r2SCAN run on low-density amorphous InGaZnO₄ (4.75 g/cm³), O atom (bonded to 2 In and 1 Zn at 1.97 to 2.20 Å), melt-quench model no. 1, without defects (remark: such values missed their lab check; a learned potential made the glass) finished: quadrupole coupling C_Q of ¹⁷O = 5.94 MHz, field-gradient asymmetry η = 0.21